Within r²SCAN+rVV10, Co2Ga2Ge (P-3m1) is found to have a heat of formation of -0.17 eV per atom.
Within r2SCAN meta-GGA, Sc6FeAl2 (P-62m) is found to have a heat of formation of -0.21 eV per atom.
wolframite-type manganese molybdate was studied in r²SCAN+U+rVV10, where its heat of formation equals -2.07 eV per atom. Experiment gives MnMoO4 (C2/m) a formation enthalpy of -284.8 kcal/mol (298 K, solution calorimetry).
Within r2SCAN meta-GGA, CuMg2InS4 (Pmn21) is found to have a heat of formation of -1.13 eV per atom.
Within r²SCAN+rVV10, SnSO4 (P-1) is found to have a heat of formation of -1.50 eV per atom. In the lab, SnSO4 (Pnma) shows a formation enthalpy of -887 kJ/mol (298.15 K).
Hf5Si3N (P63/mcm) was studied in GGA-PBEsol, where its heat of formation equals -1.12 eV per atom.
Ag32Sn7RuSe32 (Cm) was studied in r²SCAN+rVV10, where its heat of formation equals -0.18 eV per atom.
Within HSE06 hybrid DFT, CsC2AsH6Se2 (C2/c) is found to have a heat of formation of -0.35 eV per atom.
Cs3Mo2N5 (I41) was studied in r2SCAN meta-GGA, where its heat of formation equals -0.56 eV per atom.
Within r2SCAN meta-GGA, Ba6Ca7 (C2/m) is found to have a heat of formation of 0.02 eV per atom.
Within r2SCAN meta-GGA, Er2Rh3Ga5 (Ibam) is found to have a heat of formation of -0.87 eV per atom.
Li24CuNb7O28 (P1) was studied in r2SCAN meta-GGA, where its heat of formation equals -2.39 eV per atom.
Within r2SCAN meta-GGA, LaNiCuSn2 (P4/nmm) is found to have a heat of formation of -0.56 eV per atom.
Mg5Rh14B10 (Fmmm) was studied in r2SCAN meta-GGA, where its heat of formation equals -0.50 eV per atom.
AgRhTe4 (P2/m) was studied in r²SCAN+rVV10, where its heat of formation equals -0.24 eV per atom.
Within r2SCAN meta-GGA, Pb2Ir2O7 (Fd-3m) is found to have a heat of formation of -1.10 eV per atom.